We ran r2SCAN+rVV10 on Ni1 P1 S4 [P-1, triclinic] and found that its effective electron mass at 14° to the c direction is 3.3 m_0, its m$_{e}$* at 14° from the (010) plane normal is 6.6 m_0 and its effective mass of electrons at an angle of 5° to the crystallographic a axis is 12 m_0.
When Hf1 K3 Np3 S8 [R-3m, rhombohedral] is calculated with r2SCAN+rVV10, the m$_{e}$* (∥ ab) is 0.30 m_0 and the effective mass of electrons along the crystallographic c axis is 1.6 m_0.